Simulation summary

Calculations on the reaction SiHCl3(g) → SiHCl2* + Cl* (dissociative adsorption; the two halves go to the two atoms of one dimer) at whichever two nearby dimer atoms give the lowest path (bare Ge and bare Ge) on clean Si(001)-2×1, with its top layer of Ge (2.36 nm² cell) with HSE06-D3(BJ)//r2SCAN+rVV10 (remark: not checked against measurements) yield an adsorption energy before reaction (negative if bound) of -0.55 eV and a reaction energy (from the separated reactants to the product) of -1.90 eV.
Calculations on Rh2Si(101) (space group Pnma, no. 62) (outer planes as cut: Rh/Si/Rh/Rh at depths of 0.0/0.2/0.6/1.4 Å, axes: 5.5 × 3.9 × 7.4 Å) with rev-vdW-DF2 (remark: not checked against measurements) yield a work function of 4.7 eV.
With DFT (r2SCAN), we obtain for Ga_i diffusion in diamond-cubic germanium (path: the lowest for long-range travel, charge +1) (remark: this method missed its lab check) a migration barrier at a hydrostatic volume change of -1.5% of 1.150 eV, a migration barrier at a hydrostatic volume change of +1.5% of 1.086 eV, a migration barrier at -2% biaxial strain in the (001) plane in the most favourable orientation of 1.158 eV, a migration barrier at +2% biaxial strain in the (001) plane in the most favourable orientation of 1.048 eV, a migration barrier at -1% strain under uniaxial stress along [110] in the most favourable orientation of 1.092 eV and a migration barrier at +1% strain under uniaxial stress along [110] in the most favourable orientation of 1.063 eV.
Calculations on HBr on p(2×2)-O/Ru(0001), 0.25 ML O in hcp hollows (molecular adsorbate, areal density 0.99 nm⁻²) with vdW-DF2 (remark: at best metastable, as a reacted form is lower in r2SCAN+rVV10) yield a shortest bond from adsorbate Br to surface Ru of 2.91 Å.